{"formula": "In8Ga", "sg": "I4/mmm", "xc": "r²SCAN", "width of the hyperbolic frequency range [eV]": 0.00, "average interband dielectric loss factor ε″ over the 800–2500 nm band": 37}
{"formula": "Sc2Ni2Cu", "sg": "P4/mbm", "xc": "r²SCAN", "width of the hyperbolic frequency range [eV]": 0.00, "average interband dielectric loss factor ε″ over the 800–2500 nm band": 37}
{"formula": "ScSn2", "sg": "Cmmm", "xc": "r²SCAN", "width of the hyperbolic frequency range [eV]": 0.00, "average interband dielectric loss factor ε″ over the 800–2500 nm band": 45}
{"formula": "Ni5Al3Si2", "sg": "Cmcm", "xc": "r²SCAN", "width of the hyperbolic frequency range [eV]": 0.00, "average interband dielectric loss factor ε″ over the 800–2500 nm band": 29}
{"formula": "Ca2Rh2In", "sg": "Immm", "xc": "r²SCAN", "width of the hyperbolic frequency range [eV]": 0.00, "average interband dielectric loss factor ε″ over the 800–2500 nm band": 26}
{"formula": "LaNi4Sn", "sg": "Cmmm", "xc": "r²SCAN", "width of the hyperbolic frequency range [eV]": 0.00, "average interband dielectric loss factor ε″ over the 800–2500 nm band": 46}
{"formula": "BaSrPd2Ga2", "sg": "P-3m1", "xc": "r²SCAN", "width of the hyperbolic frequency range [eV]": 0.00, "average interband dielectric loss factor ε″ over the 800–2500 nm band": 31}
{"formula": "Zr4PdAg", "sg": "Cmmm", "xc": "r²SCAN", "width of the hyperbolic frequency range [eV]": 0.00, "average interband dielectric loss factor ε″ over the 800–2500 nm band": 38}
{"formula": "LaCu5In7", "sg": "Imm2", "xc": "r²SCAN", "width of the hyperbolic frequency range [eV]": 0.00, "average interband dielectric loss factor ε″ over the 800–2500 nm band": 46}
{"formula": "CaCo4P2", "sg": "P4_2/mnm", "xc": "r²SCAN", "width of the hyperbolic frequency range [eV]": 0.00, "average interband dielectric loss factor ε″ over the 800–2500 nm band": 39}
{"formula": "Ta4Nb2Mo", "sg": "P-1", "xc": "r²SCAN", "width of the hyperbolic frequency range [eV]": 0.00, "average interband dielectric loss factor ε″ over the 800–2500 nm band": 29}
{"formula": "Ti2P", "sg": "P-62m", "xc": "r²SCAN", "width of the hyperbolic frequency range [eV]": 0.00, "average interband dielectric loss factor ε″ over the 800–2500 nm band": 42}
{"formula": "Sc5Pt4Sn", "sg": "P4/mmm", "xc": "r²SCAN", "width of the hyperbolic frequency range [eV]": 0.00, "average interband dielectric loss factor ε″ over the 800–2500 nm band": 34}
{"formula": "Pt3InSb2", "sg": "Cmcm", "xc": "r²SCAN", "width of the hyperbolic frequency range [eV]": 0.00, "average interband dielectric loss factor ε″ over the 800–2500 nm band": 40}
{"formula": "TaNi9Ga2", "sg": "P4/mmm", "xc": "r²SCAN", "width of the hyperbolic frequency range [eV]": 0.00, "average interband dielectric loss factor ε″ over the 800–2500 nm band": 55}
{"formula": "Sc3Zr3RuTe2", "sg": "P-62m", "xc": "r²SCAN", "width of the hyperbolic frequency range [eV]": 0.00, "average interband dielectric loss factor ε″ over the 800–2500 nm band": 38}
{"formula": "Ba3Pt2Zn3", "sg": "Cmcm", "xc": "r²SCAN", "width of the hyperbolic frequency range [eV]": 0.00, "average interband dielectric loss factor ε″ over the 800–2500 nm band": 32}
{"formula": "La2Ag15In2", "sg": "R-3m", "xc": "r²SCAN", "width of the hyperbolic frequency range [eV]": 0.00, "average interband dielectric loss factor ε″ over the 800–2500 nm band": 52}
{"formula": "Nb3VB7", "sg": "Cmcm", "xc": "r²SCAN", "width of the hyperbolic frequency range [eV]": 0.00, "average interband dielectric loss factor ε″ over the 800–2500 nm band": 61}
{"formula": "SrCu2Al2", "sg": "P4/nmm", "xc": "r²SCAN", "width of the hyperbolic frequency range [eV]": 0.00, "average interband dielectric loss factor ε″ over the 800–2500 nm band": 33}
{"formula": "Ta3Fe", "sg": "P4/mmm", "xc": "r²SCAN", "width of the hyperbolic frequency range [eV]": 0.00, "average interband dielectric loss factor ε″ over the 800–2500 nm band": 49}
{"formula": "Mg2Zn7", "sg": "R-3m", "xc": "r²SCAN", "width of the hyperbolic frequency range [eV]": 0.00, "average interband dielectric loss factor ε″ over the 800–2500 nm band": 71}
{"formula": "Y2PS", "sg": "P4/mmm", "xc": "r²SCAN", "width of the hyperbolic frequency range [eV]": 0.00, "average interband dielectric loss factor ε″ over the 800–2500 nm band": 3.3}
{"formula": "HfZr9In2", "sg": "P4/mmm", "xc": "r²SCAN", "width of the hyperbolic frequency range [eV]": 0.00, "average interband dielectric loss factor ε″ over the 800–2500 nm band": 56}